First-principles data

Crystal & Case & Method & Remark & Ir 4f7/2 binding energy (referenced to the Fermi level, calibrated to one measured line) [eV] & Binding energy offset of the iridium 4f7/2 photoemission peak from the substrate's own peak [eV] & Ir 4f7/2 initial-state shift vs. the substrate line [eV] & Ir 4f7/2 core-level shift from the substrate line (final-state part only) [eV] \\
\hline
(2×2)-O_fcc/Ir(111) at θ_O = 0.25 & surface Ir atom (bonded to 9 Ir, and to O of the adsorbate; 1.2 Å below the adsorbate-free surface's top heavy atom) beside reacted MoOCl4 (split into Cl3MoO (on Ir and O) and Cl (on Ir)), θ = 0.98 nm⁻² & r²SCAN ΔSCF on r²SCAN+rVV10 geometries & its lab check passed, but had no case like this; other products may be lower & 60.59 & -0.21 & -0.25 & 0.04 \\